Simulation summary

InGaZnO₄ (P2/m), substitutional N on the O site, Ga and Zn ordered in rows, charge 0, spin 1/2, on the O site with 2 Ga and 2 Zn at a mean 2.03 Å, about Cs symmetry, nucleus: Zn with 4 O at 1.95 to 1.99 Å, 2.5 Å from the atom with the most spin
functional: PBEsol on HSE06 geometries
quadrupole coupling eQVzz/h of ⁶⁷Zn: -6.15 MHz
net spin on the atom (in its Voronoi cell): 0.031 electrons

zincite (ZnO), pair made of the Zn self-interstitial and substitutional N on the O site, charge +2, spin 1/2, about C1 symmetry, nucleus: Zn with 3 O at 1.88 to 2.04 Å, 1 N at 2.04 Å and 1 Zn at 2.51 Å, 2.04 Å from the atom with the most spin
functional: PBEsol on HSE06 geometries
quadrupole coupling eQVzz/h of ⁶⁷Zn: -25.3 MHz
net spin on the atom (in its Voronoi cell): 0.015 electrons